Simulation summary

Compound  Symmetry  Theory  Remark  Result  experiment
LiSiBO4  R3  r²SCAN  -  static dielectric constant ε0 5.9  -
ZnThN2  P3m1  r²SCAN  -  mass density 8.67 g cm⁻³; E_compound − E_competing phases 104 meV per atom; cohesive energy 5.27 eV atom⁻¹  -
SiO2: α-quartz with 1 N and 1 O added, structure dcced2  -  r²SCAN  -  energy change from the start -4.31 eV  -
La2Li3P3  R-3m  r2SCAN+rVV10  -  mass density 4.01 g cm⁻³; cohesive energy 4.32 eV atom⁻¹  -
PtIrSi3 (001)  Pnma  r²SCAN  -  vacuum work function 4.89 eV  -
Al4Ni7Nb4  P-43m  r²SCAN  -  ΔHf -0.41 eV atom⁻¹  -
SnCaCs3Cl7  I4mm  r2SCAN+rVV10  -  ΔHf -2.21 eV atom⁻¹  -
phosphorus pentabromide  Pbcm  HSE06+D3  -  calculated direct band gap 3.04 eV; mass density 3.70 g cm⁻³; E_compound − E_competing phases -34 meV per atom  density 3.61 g/cm³
HfCu2Si2  I4/mmm  r²SCAN  -  net spin moment 0.00 μB/atom  -
aluminum-doped 4H-SiC with a doping concentration of 10^17.2 cm⁻³, annealed at 1200 °C after growth at 1300 °C, an anion share of 0.5 and a hydrogen pressure of 10^−1 bar  -  VASP (PBEsol with hybrid band edges)  hydrogen from H2 or its compound with the anion, whichever gives it the lower chemical potential  log10 hole carrier concentration (cm-3) 15.38; log₁₀(compensating charge density/cm⁻³) 12.14; log10 of the solubility limit in cm⁻³ 18.64; solute supersaturation Δμ -0.861 eV  -
GdNaCs4O4  P21212  r²SCAN  the magnetic order is undecided  net spin moment 0.70 μB/atom  -
Pd3Ra  R-3m  r²SCAN  the magnetic order is undecided  maximum atomic magnetic moment μ_max 0.15 μB; saturation magnetization 0.04 T; Fermi-level spin polarization magnitude 27 %; min(E_non-FM) − EFM 2 meV per magnetic atom  -